Calculated properties

C5Nb2TaV2 (C2/m) by hybrid DFT (HSE06) -> calculated VBM–CBM gap 0.00 eV
NiPt2AgCu4 (Pmm2) by DFT (r2SCAN) -> calculated VBM–CBM gap 0.00 eV
(100) Br2Cl2Cs2Pb surface (I4/mmm), film thickness 8.4 Å by DFT (LDA) -> calculated VBM–CBM gap 2.59 eV
MgCuP (P63mc) by hybrid DFT (HSE06) -> calculated VBM–CBM gap 1.01 eV
(111) Cu3Pt surface (Pm-3m), film thickness 10.6 Å by AM05 -> calculated VBM–CBM gap 0.00 eV [expt.: bulk Cu3Pt (ordered L1_2, Pm-3m): band gap = 0 eV (metallic, no gap)]
ZrSnO4 (C2/c), (010) surface, 10.6 Å film by HISS -> calculated VBM–CBM gap 5.84 eV
(11-20) BaSb2Th surface (R-3m), film thickness 9.2 Å by hybrid DFT (HSE06) -> calculated VBM–CBM gap 0.83 eV
MgBe2Te3 (Cc), (010) surface, 12.6 Å film by hybrid DFT (HSE06) -> calculated VBM–CBM gap 2.81 eV
Ge2Pd2Pt (Cmc2_1) by HSEsol -> calculated VBM–CBM gap 0.00 eV
(001) KLiO surface (Cmce), film thickness 12.8 Å by hybrid DFT (HSE06) -> calculated VBM–CBM gap 3.24 eV
MoSeTe (P6_3mc), freestanding sheet, 1-layer slab by GW (G0W0 from HSE06) -> calculated VBM–CBM gap 2.20 eV
WV2O6 (P42/mnm) by DFT (PBEsol) -> calculated VBM–CBM gap 0.00 eV